Computed values

| Formula | Symmetry | System | Theory | Result |
|---|---|---|---|---|
| CdGeN₂ | I-42d, No. 122 | - | GGA-PBEsol | energy of formation -0.07 eV/atom |
| TiPt6Pd | P4/mmm | - | r²SCAN | energy of formation -0.53 eV/atom |
| γ′-AlNi₃ | Pm-3m, No. 221 | (001) biaxial strain, ε = +0.8% | r²SCAN | volume 11.0 Å³/atom |
| Ga₃P₂Se | Immm, No. 71 | - | GGA-PBEsol | bulk modulus 91 GPa |